Simulation summary

[DFT-r2SCAN] 4H-silicon carbide, Ru_Si defect, 4H host, defect of charge 0 at the Si site having 4 C atoms between 1.89 and 1.90 Å away: Bader charge of C (mean over 2 atoms 2.0 Å from the defect's centre, the lower in value of 2 sorts there) = -2.25 e, Bader charge of C (mean over 2 atoms 2.0 Å from the defect's centre, the higher in value of 2 sorts there) = -2.21 e, Bader charge of Si (mean over 11 atoms 3.1 Å from the defect's centre) = 2.73 e
[r²SCAN on r²SCAN+rVV10 geometries] bare Cu(111) surface, C atom (bonded to 3 H and C) of intact adsorbed EtI, surface coverage 1.14 nm⁻²: Bader charge of C (ground state) = -0.04 e, Bader charge of C (with the core hole, counting its charge) = -1.11 e, adsorbate's gain of Bader electrons with the core hole (which overstates the charge transfer) = 0.56
[r²SCAN on r²SCAN+rVV10 geometries] bare Ir(111) surface, C atom (bonded to 3 H and Si; one of 3 alike) of intact adsorbed SiMe3Cl, surface coverage 0.98 nm⁻² (remark: at best metastable, as a reacted form is lower): Bader charge of C (ground state) = -0.81 e, Bader charge of C (with the core hole, counting its charge) = -1.45 e, adsorbate's gain of Bader electrons with the core hole (which overstates the charge transfer) = 0.30, range of the initial-state C 1s shifts over the like atoms (highest less lowest) = 0.19 eV
[r²SCAN on r²SCAN+rVV10 geometries] hydroxylated α-cristobalite SiO2(101) (single silanols, 4.9 OH/nm²), C atom (in C2H6AlO3; bonded to 3 H and Al) of the adsorbed product of the step O-AlMe2* + O3 → O-AlMe(CH2-OOOH)* (earlier: AlMe3 monomer binds at O-H and loses Me as CH4), surface coverage 0.61 nm⁻² (remark: the product may have lower forms): Bader charge of C (ground state) = -0.66 e, Bader charge of C (with the core hole, counting its charge) = -1.34 e, adsorbate's gain of Bader electrons with the core hole (which overstates the charge transfer) = 0.09
[r²SCAN on r²SCAN+rVV10 geometries] amorphous Al2O3 surface at a coverage of 7.2 F atoms per nm², C atom (bonded to 2 C and N) of intact adsorbed aniline, surface coverage 0.90 nm⁻² (remark: one small patch, and a learned potential made the glass; the surface is metastable, as it has a lower form; a bond of the surface opens): Bader charge of C (ground state) = 0.12 e, Bader charge of C (with the core hole, counting its charge) = -0.89 e, adsorbate's gain of Bader electrons with the core hole (which overstates the charge transfer) = 0.08
[r²SCAN on r²SCAN+rVV10 geometries] clean CoSi2(111) surface with Si–Co–Si trilayer termination, C atom (bonded to F and 2 C; one of 2 alike) of intact adsorbed hexafluorobutadiene, surface coverage 0.91 nm⁻² (remark: at best metastable, as a reacted form is lower): Bader charge of C (ground state) = 0.59 e, Bader charge of C (with the core hole, counting its charge) = -0.49 e, adsorbate's gain of Bader electrons with the core hole (which overstates the charge transfer) = 0.62
[r²SCAN on r²SCAN+rVV10 geometries] clean NiAl(110), C atom (in C4F4; bonded to 2 C, and to Ni and Al of the surface) of reacted hexafluorobutadiene (split into 2 × F (on Al) and C4F4 (on Al and Ni)), surface coverage 1.08 nm⁻² (remark: other products may be lower): Bader charge of C (ground state) = -0.20 e, Bader charge of C (with the core hole, counting its charge) = -1.29 e, adsorbate's gain of Bader electrons with the core hole (which overstates the charge transfer) = 0.70
[r²SCAN on r²SCAN+rVV10 geometries] bare Mo(110) surface, C atom (bonded to H, N and C, and to Mo of the surface; one of 2 alike) of intact adsorbed 1,3-dimethylimidazol-2-ylidene, surface coverage 0.89 nm⁻²: Bader charge of C (ground state) = 0.06 e, Bader charge of C (with the core hole, counting its charge) = -0.88 e, adsorbate's gain of Bader electrons with the core hole (which overstates the charge transfer) = 0.83
[r²SCAN on r²SCAN+rVV10 geometries] hydroxylated m-HfO2(-111) slab with 2.3 singly coordinated and 2.3 bridge-bonded OH groups per nm² of surface, C atom (bonded to 3 H and N; one of 3 alike) of intact adsorbed Hf(NEtMe)4, surface coverage 0.76 nm⁻²: Bader charge of C (ground state) = 0.40 e, Bader charge of C (with the core hole, counting its charge) = -0.75 e, adsorbate's gain of Bader electrons with the core hole (which overstates the charge transfer) = 0.17, range of the initial-state C 1s shifts over the like atoms (highest less lowest) = 0.30 eV
[r²SCAN on r²SCAN+rVV10 geometries] bare, unpassivated (001) surface of the C54 polymorph of TiSi2, C atom (in C4F3; bonded to F and C, and to Si and Ti of the surface) of reacted hexafluorobutadiene (split into C4F3 (on Si and Ti) and 3 × F (on Ti)), surface coverage 0.64 nm⁻² (remark: the thin slab distorts; the surface is metastable, as it has a lower form; other products may be lower): Bader charge of C (ground state) = -0.19 e, Bader charge of C (with the core hole, counting its charge) = -0.78 e, adsorbate's gain of Bader electrons with the core hole (which overstates the charge transfer) = 0.94
[r²SCAN on r²SCAN+rVV10 geometries] bare Ru(0001) surface, C atom (bonded to 3 C and Ru; one of 2 alike) of intact adsorbed Ru(EtCp)2, surface coverage 0.99 nm⁻² (remark: at best metastable, as a reacted form is lower; the hole is probably overscreened in this small cell; a charge-transfer final state, so the main line may lie higher): Bader charge of C (with the core hole, counting its charge) = -1.19 e, adsorbate's gain of Bader electrons with the core hole (which overstates the charge transfer) = 0.69
[r²SCAN on r²SCAN+rVV10 geometries] clean Si(100)-p(2×2) surface with asymmetric dimers, C atom (bonded to O and Co; one of 2 alike) of intact adsorbed Co(CO)3(NO), surface coverage 0.85 nm⁻²: Bader charge of C (ground state) = 0.96 e, range of the initial-state C 1s shifts over the like atoms (highest less lowest) = 0.11 eV
[r²SCAN on r²SCAN+rVV10 geometries] clean AlN(10-10), C atom (in C3H9Si; bonded to 3 H and Si, and to Al of the surface) of the adsorbed product of the step SiMe3(NMe2) → SiMe3* + NMe2*, surface coverage 1.08 nm⁻² (remark: the product may have lower forms): Bader charge of C (ground state) = -0.89 e, Bader charge of C (with the core hole, counting its charge) = -1.50 e, adsorbate's gain of Bader electrons with the core hole (which overstates the charge transfer) = 0.16
[r²SCAN on r²SCAN+rVV10 geometries] amorphous InGaZnO4 with 6.9 OH per nm², C atom (in CH3O; bonded to 3 H and O) of reacted MeOH (split into CH3O (on Ga) and H (on O)), coverage 0.86 per nm² (remark: one small patch, and a learned potential made the glass; the surface is metastable, as it has a lower form; other products may be lower): Bader charge of C (ground state) = 0.50 e, Bader charge of C (with the core hole, counting its charge) = -0.57 e, adsorbate's gain of Bader electrons with the core hole (which overstates the charge transfer) = 0.14
[r²SCAN on r²SCAN+rVV10 geometries] β-Si3N4(0001) slab terminated by 6.0 NH2 and 6.0 NH per square nanometer of surface, C atom (in C6H16HfN2; bonded to 2 H, N and C; one of 2 alike) of the adsorbed product of the step N-H* + N-Hf(NEtMe)3* → (N)2Hf(NEtMe)2* + HNEtMe (earlier: Hf(NEtMe)4 binds at N-H and loses NEtMe as HNEtMe), surface coverage 0.67 nm⁻² (remark: the product may have lower forms): Bader charge of C (ground state) = 0.41 e, Bader charge of C (with the core hole, counting its charge) = -0.74 e, adsorbate's gain of Bader electrons with the core hole (which overstates the charge transfer) = 0.13, range of the initial-state C 1s shifts over the like atoms (highest less lowest) = 0.25 eV
[r²SCAN on r²SCAN+rVV10 geometries] clean (010) face of orthorhombic NiSi (Pnma, shortest axis b), C atom (in C2H5S; bonded to 3 H and C) of reacted EtSH (split into C2H5S (on Si) and H (on Si)), surface coverage 0.89 nm⁻² (remark: the thin slab distorts; the surface is metastable, as it has a lower form; other products may be lower): Bader charge of C (ground state) = 0.11 e, Bader charge of C (with the core hole, counting its charge) = -1.10 e, adsorbate's gain of Bader electrons with the core hole (which overstates the charge transfer) = 0.39